Simulation summary

With r2SCAN, we obtain for Ir2CeSi2 in No. 129 a log moment slope with log volume of 2.98 and a hydrostatic bulk modulus of 175 GPa.

With r2SCAN+U, we obtain for MoErSr2O6 in No. 14 (remark: 4f moments left out) a log moment slope with log volume of 0.64 and a hydrostatic bulk modulus of 150 GPa.

With r2SCAN, we obtain for Sr6MgAl2 in Immm a log moment slope with log volume of -0.38 and a hydrostatic bulk modulus of 19.3 GPa.

Calculations on GaCoZr in No. 189 with r2SCAN yield a log moment slope with log volume of 2.99 and a hydrostatic bulk modulus of 143 GPa.

With r2SCAN+U, we obtain for FeSb3P6O24 in No. 146 a log moment slope with log volume of 0.01 and a hydrostatic bulk modulus of 67.7 GPa.

With r2SCAN, we obtain for Hf3VZn8 in R3m a log moment slope with log volume of 0.70 and a hydrostatic bulk modulus of 122 GPa.

With r2SCAN, we obtain for NiVLaP2 in No. 119 a log moment slope with log volume of 0.72 and a hydrostatic bulk modulus of 105 GPa.

Calculations on NiAg2O2 in No. 12 with r2SCAN yield a log moment slope with log volume of -0.25 and a hydrostatic bulk modulus of 145 GPa.

Calculations on Mn2YbO5 in No. 55 with r2SCAN+U yield a log moment slope with log volume of 0.23 and a hydrostatic bulk modulus of 168 GPa.

Calculations on CrPdO2 delafossite with r2SCAN+U yield a log moment slope with log volume of 0.28 and a hydrostatic bulk modulus of 177 GPa.

Calculations on Pd8Fe3 in No. 12 with r2SCAN yield a log moment slope with log volume of 0.15 and a hydrostatic bulk modulus of 183 GPa.

Calculations on AuAgPdFe in No. 99 with r2SCAN yield a log moment slope with log volume of 0.24 and a hydrostatic bulk modulus of 144 GPa.

With r2SCAN, we obtain for Sn2La6C in No. 225 a log moment slope with log volume of 4.95 and a hydrostatic bulk modulus of 42.1 GPa.

With r2SCAN, we obtain for YCa5 in No. 123 a log moment slope with log volume of 0.06 and a hydrostatic bulk modulus of 20.4 GPa.

With r2SCAN, we obtain for Ga6Fe6Yb in No. 71 a log moment slope with log volume of 1.20 and a hydrostatic bulk modulus of 120 GPa.

With r2SCAN, we obtain for La5Ga2Sn in I4/mcm a log moment slope with log volume of 1.23 and a hydrostatic bulk modulus of 44.6 GPa.